Within a mean-field microkinetic model on r2SCAN+rVV10//rev-vdW-DF2 (worse than guessing on published processes), thermal ALD of CuAl on Al/Cu-terminated η2-CuAl(001) (axes b < c < a) from [Cu(Me-amd)]2, then AlH(CH3)2 (doses: 10 Pa for 2 s then 100 Pa for 10 s, with 5 s purges, Me-amd: N,N'-dimethylacetamidinate) (remark: this model missed its lab check; growth from the precursor alone may be false; the precursor already loosens a ligand as it lands; the model has no sink for the precursor's carbon, so any that stays limits growth; self-limited growth, off the film's composition) is found to have a net growth per cycle (GPC) of Al at 100 °C of 2.1 atoms/nm² and a net growth per cycle (GPC) of Cu at 100 °C of 4.2 atoms/nm².

a thermal (non-plasma) ALD process for Ni2Al3 on Al-terminated Ni2Al3(10-11) with sequential cyclopentadienylnickel nitrosyl and Al(CH3)3 exposures (doses: 10 Pa for 2 s then 100 Pa for 10 s, with 5 s purges) was studied in a mean-field microkinetic model on RPBE//rev-vdW-DF2 (worse than guessing on published processes) (remark: this model missed its lab check; growth from the precursor alone may be false; the model has no sink for the precursor's carbon, so any that stays limits growth; no growth of Ni2Al3, with solid AlN favoured; that may be false, as this functional puts deposition too far uphill), where its net growth per cycle (GPC) of Al at 100 °C equals 0.00 atoms/nm², its net growth per cycle (GPC) of Ni at 100 °C equals 0.00 atoms/nm², its net growth per cycle (GPC) of Al at 200 °C equals 0.00 atoms/nm² and its net growth per cycle (GPC) of Ni at 200 °C equals 0.0055 atoms/nm².

thermal ALD of ZrAl3 on Al-terminated D023-ZrAl3(110) from Zr(N(CH3)2)4, then AlCl3, then H2 (doses: 10 Pa for 2 s then 100 Pa for 10 s then 100 Pa for 10 s, with 5 s purges) was studied in a mean-field microkinetic model on optB88-vdW//rev-vdW-DF2 (worse than guessing on published processes) (remark: this model missed its lab check; growth from the precursor alone may be false; the model has no sink for the precursor's carbon, so any that stays limits growth; some by-products' volatility is assumed; saturation is unsure, as dense layers rebuild the surface; etching, with solid ZrC favoured; that may be false, as this functional puts deposition too far uphill; the precursor alone deposits more if its residues can form a compound; etching may be this functional's error), where its net growth per cycle (GPC) of Al at 300 °C equals -1.2 atoms/nm² and its net growth per cycle (GPC) of Zr at 300 °C equals -0.40 atoms/nm².

Within a mean-field microkinetic model on r2SCAN+rVV10//rev-vdW-DF2 (worse than guessing on published processes), thermal ALD of CuAl2 on Al/Cu-terminated θ-CuAl2(101) from [Cu(Me-amd)]2, then AlH3(N(CH3)3) (doses: 10 Pa for 2 s then 100 Pa for 10 s, with 5 s purges, Me-amd: N,N'-dimethylacetamidinate) (remark: this model missed its lab check; growth from the precursor alone may be false; the precursor already loosens a ligand as it lands; the model has no sink for the precursor's carbon, so any that stays limits growth; saturation is unsure, as dense layers rebuild the surface; the cycles deposit an excess of the co-reactant's metal, off the film's composition, with solid AlN favoured; the co-reactant alone keeps depositing its own metal) is found to have a net growth per cycle (GPC) of Al at 200 °C of 1.2e+06 atoms/nm², a net growth per cycle (GPC) of Cu at 200 °C of 2.8 atoms/nm², a net growth per cycle (GPC) of Al at 300 °C of 1.2e+07 atoms/nm² and a net growth per cycle (GPC) of Cu at 300 °C of 4.0 atoms/nm².

Within a mean-field microkinetic model on optB88-vdW//rev-vdW-DF2 (worse than guessing on published processes), RuAl film growth from RuH2(PF3)4–AlH3(N(CH3)3) thermal ALD cycles on RuAl(110) terminated by both aluminum and ruthenium (doses: 10 Pa for 2 s then 100 Pa for 10 s, with 5 s purges) (remark: this model missed its lab check; growth from the precursor alone may be false; no growth of RuAl, with solid AlF3 favoured; that may be false, as this functional puts deposition too far uphill; the co-reactant alone keeps depositing its own metal; the precursor alone deposits more if its residues can form a compound; not yet steady) is found to have a net growth per cycle (GPC) of Al at 200 °C of 0.19 atoms/nm² and a net growth per cycle (GPC) of Ru at 200 °C of 0.029 atoms/nm².